Computed values

* Ti$_{2}$HfCr$_{3}$N$_{6}$ (space group #156), V$_{\mathrm{N}}^{0}$ center (site 4 of 6), 48 atoms/cell: PBEsol+DMFT largest long-lived d-shell local moment in the paramagnetic state 2.917 μ_B, largest equal-time local magnetic moment of any d shell 3.209 μ_B
* palmierite-type Nb$_{2}$Ba$_{3}$O$_{8}$, Br$_{\mathrm{O}}$ center (2-fold site), 1 out of 16: PBEsol+DMFT largest long-lived d-shell local moment in the paramagnetic state 0.849 μ_B, largest equal-time local magnetic moment of any d shell 1.531 μ_B
* FeMn$_{3}$Hf$_{2}$ (space group #166), Mg$_{\mathrm{Mn}}$ center, 1 out of 12: PBEsol+DMFT largest long-lived d-shell local moment in the paramagnetic state 0.845 μ_B, largest equal-time local magnetic moment of any d shell 2.190 μ_B
* Ga$_{17}$ZnRu$_{6}$Sc$_{6}$ (space group #225): PBEsol+DMFT largest long-lived d-shell local moment in the paramagnetic state 0.062 μ_B, largest equal-time local magnetic moment of any d shell 1.458 μ_B
* YFePd6 (space group P4/mmm): PBEsol+DMFT largest long-lived d-shell local moment in the paramagnetic state 3.024 μ_B, largest equal-time local magnetic moment of any d shell 3.125 μ_B
* Mn3Cu3Se8 (space group R-3m), neutral Cu vacancy (6-fold site), 28-atom cell: PBEsol+DMFT largest long-lived d-shell local moment in the paramagnetic state 3.266 μ_B, largest equal-time local magnetic moment of any d shell 3.492 μ_B
* Al$_{6}$MoNb (space group #12), Zr$_{\mathrm{Nb}}$ center, 1 out of 4: PBEsol+DMFT largest long-lived d-shell local moment in the paramagnetic state 0.406 μ_B, largest equal-time local magnetic moment of any d shell 1.750 μ_B
* AlCoTi (space group #189), (10-10) facet, film thickness 8.0 Å: PBEsol+DMFT largest long-lived d-shell local moment in the paramagnetic state 0.268 μ_B, largest equal-time local magnetic moment of any d shell 1.652 μ_B, m*/m$_{band}$ 1.353
* Al$_{6}$VNb (space group #123): PBEsol+DMFT largest long-lived d-shell local moment in the paramagnetic state 0.145 μ_B, largest equal-time local magnetic moment of any d shell 1.841 μ_B
* LaFeO3 (space group Imma): PBEsol+DMFT largest long-lived d-shell local moment in the paramagnetic state 4.640 μ_B, largest equal-time local magnetic moment of any d shell 4.672 μ_B
* KSrNb2O6 (space group Cmmm), B substituting for O (site 2 of 2), 1 in 18: PBEsol+DMFT largest long-lived d-shell local moment in the paramagnetic state 0.131 μ_B, largest equal-time local magnetic moment of any d shell 1.506 μ_B
* Pt$_{3}$FeV$_{2}$Ti$_{6}$N$_{3}$ (space group #12): PBEsol+DMFT largest long-lived d-shell local moment in the paramagnetic state 0.997 μ_B, largest equal-time local magnetic moment of any d shell 2.064 μ_B, m*/m$_{band}$ 1.728
* ordered MoVSe$_{3.5}$Te$_{0.5}$ (space group #8): PBEsol+DMFT largest long-lived d-shell local moment in the paramagnetic state 0.701 μ_B, largest equal-time local magnetic moment of any d shell 1.945 μ_B
* Ni$_{5}$MnSb (space group #123), Fe$_{\mathrm{Mn}}$ center, 1 out of 4: PBEsol+DMFT largest long-lived d-shell local moment in the paramagnetic state 3.443 μ_B, largest equal-time local magnetic moment of any d shell 3.620 μ_B
* MnP-type FeAs (space group #62): PBEsol+DMFT (remark: not the ground state) largest long-lived d-shell local moment in the paramagnetic state 0.506 μ_B, largest equal-time local magnetic moment of any d shell 1.736 μ_B, m*/m$_{band}$ 1.736
* MoSi$_{7}$C$_{8}$ (space group #119): PBEsol+DMFT largest long-lived d-shell local moment in the paramagnetic state 1.342 μ_B, largest equal-time local magnetic moment of any d shell 2.082 μ_B
* Ni$_{2}$Mn (space group #141): PBEsol+DMFT largest long-lived d-shell local moment in the paramagnetic state 3.491 μ_B, largest equal-time local magnetic moment of any d shell 3.659 μ_B
* GaMn (space group #166): PBEsol+DMFT largest long-lived d-shell local moment in the paramagnetic state 1.964 μ_B, largest equal-time local magnetic moment of any d shell 2.664 μ_B
* ilmenite NiTiO3 (space group R-3), Se substituting for Ti, 1 in 8: PBEsol+DMFT (remark: not the ground state) largest long-lived d-shell local moment in the paramagnetic state 1.855 μ_B, largest equal-time local magnetic moment of any d shell 1.898 μ_B
* Co6BGe2 (space group P-62m), Ga substituting for Ge, 1 in 6: PBEsol+DMFT largest long-lived d-shell local moment in the paramagnetic state 0.564 μ_B, largest equal-time local magnetic moment of any d shell 1.504 μ_B
* H$_{2}$V$_{2}$O$_{5}$ (space group #12): PBEsol+DMFT largest long-lived d-shell local moment in the paramagnetic state 0.705 μ_B, largest equal-time local magnetic moment of any d shell 1.585 μ_B, m*/m$_{band}$ 2.120
* WCoSr$_{2}$O$_{6}$ (space group #87): PBEsol+DMFT (remark: not the ground state) largest long-lived d-shell local moment in the paramagnetic state 2.832 μ_B, largest equal-time local magnetic moment of any d shell 2.870 μ_B
* cation-ordered orthorhombic TiZnN$_{2}$, (010) facet, film thickness 13.0 Å: PBEsol+DMFT largest long-lived d-shell local moment in the paramagnetic state 0.025 μ_B, largest equal-time local magnetic moment of any d shell 1.357 μ_B
* Al$_{3}$PtCo$_{2}$, (110)-oriented film, film thickness ~8 Å, plane indexed on the ordered lattice: PBEsol+DMFT largest long-lived d-shell local moment in the paramagnetic state 0.528 μ_B, largest equal-time local magnetic moment of any d shell 1.423 μ_B, m*/m$_{band}$ 1.673
* Ni$_{5}$Cr (space group #123), (110) facet, film thickness 3.5 Å: PBEsol+DMFT largest long-lived d-shell local moment in the paramagnetic state 1.233 μ_B, largest equal-time local magnetic moment of any d shell 2.474 μ_B, m*/m$_{band}$ 3.073
* NiPt$_{6}$Cr (space group #123), V$_{\mathrm{Pt}}^{0}$ center (next to 4 Ni and 8 Pt), 32 atoms/cell: PBEsol+DMFT largest long-lived d-shell local moment in the paramagnetic state 3.468 μ_B, largest equal-time local magnetic moment of any d shell 3.726 μ_B
* CdCo$_{3}$N (space group #221), O$_{\mathrm{N}}$ center, 12.5% O doping: PBEsol+DMFT largest long-lived d-shell local moment in the paramagnetic state 0.832 μ_B, largest equal-time local magnetic moment of any d shell 1.545 μ_B
* Ni$_{2}$PdCo (space group #119): PBEsol+DMFT largest long-lived d-shell local moment in the paramagnetic state 1.630 μ_B, largest equal-time local magnetic moment of any d shell 1.883 μ_B
* Ga$_{2}$MnO$_{4}$ (space group #12), (110) facet, film thickness 5.7 Å: PBEsol+DMFT (remark: not the ground state) largest long-lived d-shell local moment in the paramagnetic state 4.832 μ_B, largest equal-time local magnetic moment of any d shell 4.849 μ_B
* A15 IrV$_{3}$ (space group #223): PBEsol+DMFT largest long-lived d-shell local moment in the paramagnetic state 0.138 μ_B, largest equal-time local magnetic moment of any d shell 1.850 μ_B
* PdPt$_{7}$ (space group #225): PBEsol+DMFT largest long-lived d-shell local moment in the paramagnetic state 0.101 μ_B, largest equal-time local magnetic moment of any d shell 0.761 μ_B
* CoRbF$_{3}$ (space group #123), Cu$_{\mathrm{Co}}$ center, 1 out of 6: PBEsol+DMFT largest long-lived d-shell local moment in the paramagnetic state 2.925 μ_B, largest equal-time local magnetic moment of any d shell 2.938 μ_B